First-principles data

[HSE06 on r2SCAN geometries] InGaZnO4 in the amorphous state, O atom (bonded to 3 In and 1 Ga; 3.83 Å from the defect) at an O vacancy holding one H (charge +1; as H on metal; the missing O was bonded to 1 In and 3 Ga; nearest metals Ga at 2.0 Å, Ga at 2.3 Å, Ga at 2.4 Å, In at 2.5 Å and Ga at 3.7 Å) (remark: such values missed their lab check; a learned potential made the glass): quadrupole coupling C_Q of ¹⁷O = -2.38 MHz
[r2SCAN-D4//ωB97X-D3(BJ)] gas-phase DEA reaction IrOCl2 + e⁻ → IrCl2⁻ + O (remark: not checked against measurements): thermochemical threshold energy at 0 K = 1.77 eV